Computed values

1. clean Si(001) 2×1, reaction Si2H6(g) → Si2H5* + H* (dissociative adsorption; Si2H5 goes to the Si atom and H to the As atom) at the two atoms of one dimer (bare Si and bare As), slab model with a 2.36 nm² lateral cell: transition-state theory on HSE06-D3(BJ)//r²SCAN+rVV10 (remark: r2SCAN+rVV10 missed its lab check on barriers; a lower path may exist; its electronic state is in doubt) log10 of the rate coefficient in s⁻¹ for crossing the barrier out of the adsorbed state at 800 °C 7.2, log10 of the rate coefficient in s⁻¹ for crossing the barrier out of the adsorbed state at 1000 °C 8.0
2. MoH4 + H channel of gas-phase MoH5 dissociation: CCSD(T)//ωB97X-D3(BJ) (remark: not checked against measurements) BDE(0 K) 2.16 eV